Computed values

- metathesis reaction TiF4 + SiH2Cl2 → TiClF3 + SiH2ClF in the gas phase: transition-state theory with Eckart tunneling on ωB97M-V//ωB97X-D3(BJ) (remark: not checked against measurements) log₁₀ of the rate coefficient in cm³ molecule⁻¹ s⁻¹ at 100 °C in the high-pressure limit -23.2, log₁₀ of the rate coefficient in cm³ molecule⁻¹ s⁻¹ at 200 °C in the high-pressure limit -21.3, log₁₀ of the rate coefficient in cm³ molecule⁻¹ s⁻¹ at 300 °C in the high-pressure limit -20.0, log₁₀ of the rate coefficient in cm³ molecule⁻¹ s⁻¹ at 400 °C in the high-pressure limit -19.1